First-principles data

Ti4Mn3Fe (I4/mmm)
functional: r2SCAN meta-GGA
lattice constant a: 4.184 Å
length of lattice vector c: 23.64 Å
ρ_calc: 6.616 g/cm^3
⟨dNN⟩: 2.557 Å
shortest Ti nearest-neighbour distance: 2.554 Å
longest Ti bond length in the first coordination shell: 2.572 Å

La3CuZrS7 (P63), +1.2% biaxial strain in the (10-10) plane
functional: HSE06 hybrid DFT
V/N: 24.2 Å³ per atom

ZrMoSn2S8 (C2/m, No. 12)
functional: BEEF-vdW
remark: doubtful: it includes the strain energy of another functional's geometry
formation enthalpy: -0.69 eV atom⁻¹

BaRh2Sn (P6_3/mmc, No. 194)
functional: OFR2
remark: doubtful: it includes the strain energy of another functional's geometry
energy relative to the R-3m phase: 4.76 meV per atom

TaW3Cu2 (Cmmm, No. 65), uniaxially strained by -3% along [010]
functional: HSE06 hybrid DFT
V/N: 14.9 Å³ per atom

W3Ti2Si2C7 (R3m, No. 160), uniaxially strained by +2% along [0001]
functional: DFT (PBEsol)
density of electronic states g(E) within roughly 0.4 eV on either side of the Fermi level: 0.410 states/eV per atom
E_strain: 4.064 meV per atom
uniaxial stress (+ tensile, − compressive): 5.217 GPa

Sr2TeI2 (R-3m, No. 166)
functional: DD-PBE0
theoretical energy gap: 4.22 eV

Li3UO4 (P2/c, No. 13)
functional: HSE06 hybrid DFT
theoretical energy gap: 3.25 eV

ordered V3Al0.5Ga0.5 (Amm2, No. 38)
functional: SevenNet-0 (machine-learned potential)
formation enthalpy: -0.12 eV atom⁻¹

Sr4Zr3O10 (I4/mmm, No. 139), uniaxially strained by +2% along [110], zero transverse strain
functional: HSE06 hybrid DFT
theoretical energy gap: 4.67 eV

Sr6LiMgIn4 (C2/m), -1% uniaxial strain along [100]
functional: HSE06 hybrid DFT
theoretical energy gap: 0.00 eV

TiNiPtAl (F-43m, No. 216)
functional: DFT (PBEsol)
theoretical energy gap: 0.00 eV

MnRh2In (P4/mmm)
functional: SevenNet-0 (machine-learned potential)
remark: without LO-TO splitting
top zone-centre optical mode: 209 cm^-1

ScCoC2 (Amm2, No. 38)
functional: r2SCAN meta-GGA
remark: doubtful
mean Fermi velocity ⟨vF⟩: 2.516 10⁵ m/s

strontium orthovanadate (Sr3V2O8) (C2, No. 5)
functional: HSE06 hybrid DFT
theoretical smallest direct gap: 5.458 eV
observed: Sr3V2O8 (rhombohedral, R-3m): optical gap 3.85 eV (fundamental absorption boundary, optical absorption)

ordered Hf0.2Zr0.8N (I4/mmm, No. 139), (110) in-plane biaxial strain of +2.25%, no out-of-plane cell relaxation
functional: LDA (VWN)
density of electronic states g(E) within roughly 0.2 eV on either side of the Fermi level: 0.343 states/eV per atom

Er3Y5Mn2Pt2 (I-4m2, No. 119)
functional: DFT (PBE)
formation enthalpy: -0.39 eV atom⁻¹

ordered Mg0.25Zn0.75Pt (I4/mmm, No. 139), +1.2% equibiaxial strain in (100)
functional: r2SCAN meta-GGA
length of lattice vector c: 14.17 Å
ρ_calc: 14.22 g/cm^3
⟨dNN⟩: 2.662 Å
shortest Zn nearest-neighbour distance: 2.647 Å
longest Zn bond length in the first coordination shell: 2.873 Å
(100) out-of-plane strain: -1.363 %

Sr2PtH4 (I4/mmm, No. 139)
functional: DFT (PBEsol)
elastic stiffness c13: 26.00 GPa
elastic stiffness c33: 88.81 GPa
elastic stiffness c44: 20.05 GPa
VRH Poisson's ratio: 0.266
polycrystalline longitudinal sound velocity: 3.622 km s⁻¹
vt (polycrystal): 2.045 km s⁻¹

IrSnS4 (P2/m, No. 10)
functional: r²SCAN+D3(BJ)
ρ_calc: 6.317 g/cm^3
⟨dNN⟩: 2.398 Å
lattice constant a: 5.037 Å
b: 3.620 Å
length of lattice vector c: 6.332 Å
cell angle beta (conventional cell): 90.36 °

C8H6S2 (P2_1/c, No. 14), uniaxially strained by +0.75% along [001]
functional: HLE17
me*: 3.83 m0

ZrTi5C4 (P3m1)
functional: HSE06 hybrid DFT
density of electronic states g(E) within roughly 0.2 eV on either side of the Fermi level: 0.213 states/eV per atom

CaPdPO6 (P312, No. 149), -3.6% equibiaxial strain in (0001)
functional: HSE06 hybrid DFT
theoretical energy gap: 0.00 eV

Ta4ReTe10 (Cm, No. 8), -2% equibiaxial strain in (001)
functional: r²SCAN+rVV10
V/N: 26.3 Å³ per atom